Computed values

| Crystal | Case | Theory | Remark | Quadrupole coupling C_Q of ¹⁷O [MHz] |
|---|---|---|---|---|
| amorphous InGaZnO4 of low density (5.53 g/cm³) | O atom (bonded to 2 Ga and 1 Zn; 3.17 Å from the defect) at an O vacancy (charge +2; the missing O was bonded to 1 In, 1 Ga and 2 Zn; nearest metals Ga at 2.4 Å, In at 2.5 Å, Zn at 2.5 Å, Zn at 2.8 Å and Ga at 3.2 Å) | HSE06 on r²SCAN geometries | such values missed their lab check; a learned potential made the glass | 5.38 |